Q: What does hybrid DFT (HSE06) give for Ga9As7S2Cl2 [Cmc21, orthorhombic]?
A: The computed Eg is 1.68 eV.

Task: estimate the r2SCAN+rVV10 result for Rb2AuScI6 [Fm-3m].
Answer: mh* along the heaviest direction 0.60 m0, separation ΔE between the top valence band and the next lower band at the hole band edge 0.00 eV, closest approach in energy of the next band to the lowest conduction band in the vicinity of the CBM 0.64 eV and smallest energy separation to the next band among states near the valence band maximum 0.00 eV

Q: What does DFT (r2SCAN) give for BaCdO2 [Cmc21, orthorhombic]?
A: The mass density is 6.64 g/cm3 and the cohesive energy of the solid is 4.20 eV per atom.

Q: What does r2SCAN+D4 give for schiavinatoite (NbBO4)?
A: The εs is 16.6.

Q: What does hybrid DFT (HSE06) give for LiSr2PdH5 [Pmmm]?
A: The computed Eg is 0.00 eV.

Q: What does DFT (r2SCAN) give for ordered In0.4Ga0.6 [I4mm, tetragonal]?
A: The average volume per atom is 22.6 Å3/atom.

Task: estimate the DFT (r2SCAN) result for LiBi2O5 [C2/c, monoclinic].
Answer: middle principal plasma frequency normalised by the highest 0.78, imaginary part of the interband dielectric function averaged over 800–2500 nm 4.7, mean absorption cross section per unit volume of a small sphere in water at wavelengths from 700 to 1350 nm 16.9 μm² per μm³ and mean absorption cross section per unit volume of a small sphere in water at wavelengths from 400 to 700 nm 5.5 μm² per μm³

Task: estimate the r2SCAN+rVV10 result for Ba2CdI3Br3 [P31m, trigonal].
Answer: mass density 5.24 g/cm3 and cohesive energy of the solid 3.36 eV per atom